DFT results

| crystal | case | theory | remark | smallest-magnitude principal value of the ¹³⁹La hyperfine tensor [MHz] | lanthanum-139 principal hyperfine constant A2 (second largest in magnitude) [MHz] | largest-magnitude principal value of the ¹³⁹La hyperfine tensor [MHz] |
|---|---|---|---|---|---|---|
| A-type La2O3 | V(O)–F(O) complex, charge -3, spin 1, on the O site with 6 La at a mean 2.73 Å and the O site with 4 La at a mean 2.39 Å, about C1 symmetry, nucleus: La with 6 O at 2.31 to 2.72 Å and 1 F at 2.95 Å, 3.83 Å from the atom with the most spin | HSE06 | hardly checked against measurements for such a metal; the ground state is unsure; the orbital term is left out, and may be large; the isotropic part lacks core polarization | 103 | 103 | 140 |